Crystal; System; Functional; Remark; Zn 1s XPS binding energy shift (initial-state approximation) referenced to the mean of all Zn sites in the defect-free film [eV]; Zn 1s binding energy shift without final-state effects, relative to the same atom in the absence of the defect [eV]
a-Ga-Zn-O (cation ratio Ga:Zn = 1:5); "Zn atom (bonded to 4 O; 2.33 Å from the defect) at interstitial H (charge -1; as a hydroxyl; nearest metals Zn at 2.3 Å, Zn at 2.4 Å, Zn at 2.5 Å, Ga at 2.5 Å and Zn at 2.7 Å)"; DFT (r2SCAN); "not checked against measurements; a learned potential made the glass; metals trap two of the electrons, and in HSE06 such forms are almost never as stable as charge +1; includes a lasting rearrangement of the glass; without the cell's charged background, about 0.2 eV higher per unit of positive charge; with the core hole its sign may differ"; 0.00; -0.41